Simulation summary

At the DFT-r2SCAN level, a neutral antimony vacancy in chalcopyrite ZnGeSb2 in I-42d, tetragonal (simulation box of 32 atoms) shows an average nearest-neighbor outward relaxation at the defect site of 0.009 Å and a max. displacement of host atoms of 0.471 Å.

At the r2SCAN+D4 level, the rhombohedral CdZn3Se2Te2(11-20) surface in R3m, rhombohedral (thickness t = 4.2 Å) shows an E_vac − E_CBM of 3.15 eV.

According to DFT-HSE06, the (001) surface of Ti4NiAl7 in Immm (18.0 Å film) (remark: doubtful: it includes the strain energy of another functional's geometry) has a specific surface energy of 1.88 J m⁻².

At the PET-OMAD-S (machine-learned potential) level, Sc4Ru2PdGa in R-3m (remark: without LO-TO splitting) shows a top zone-centre optical mode of 260 cm^-1.